OsAl (space group Pm-3m), I trapped at a vacancy of Os, I next to 8 Al and 6 Os | r2SCAN+rVV10 on rescaled r2SCAN geometries (remark: not checked against measurements; the lowest interstitial has a host atom off its site, which may take a high barrier to reach; the small cell strains the interstitial, raising its energy) | binding energy of interstitial iodine to the vacancy excluding ZPE (positive for attraction) 7.59 eV | I–vacancy binding energy (relative to interstitial I, positive for attraction, with r2SCAN ZPE correction) 7.60 eV
Ni2Al3 (space group P-3m1), I trapped at a vacancy of Al, the lowest of the inequivalent Al sites, I next to 5 Ni and 6 Al | r2SCAN+rVV10 on rescaled r2SCAN geometries (remark: not checked against measurements; the lowest interstitial has a host atom off its site, which may take a high barrier to reach; in the undisturbed crystal it would dissolve less, bind to vacancies much more strongly and perhaps move faster; includes the vacancy's move to another kind of site) | binding energy of interstitial iodine to the vacancy excluding ZPE (positive for attraction) 4.23 eV | I–vacancy binding energy (relative to interstitial I, positive for attraction, with r2SCAN ZPE correction) 4.24 eV
ruthenium aluminide (space group Pm-3m), bound I–vacancy pair, with the vacancy on the Ru site,, I coordinated by 7 Ru and 7 Al, one Al displaced from its lattice site onto the Ru sublattice | RPBE on rescaled r2SCAN geometries (remark: not checked against measurements; the lowest interstitial has a host atom off its site, which may take a high barrier to reach; the small cell strains the interstitial, raising its energy) | binding energy of interstitial iodine to the vacancy excluding ZPE (positive for attraction) 5.74 eV | I–vacancy binding energy (relative to interstitial I, positive for attraction, with r2SCAN ZPE correction) 5.74 eV